Calculated properties

| crystal | symmetry | system | functional | total magnetic moment per atom [Bohr magnetons per atom] |
|---|---|---|---|---|
| Bi$_2$RuFeO$_6$ (bismuth ruthenium iron oxide) | #146 | +1.6% biaxial (0001) strain at constant perpendicular cell length | DFT (PBE) | 0.38 |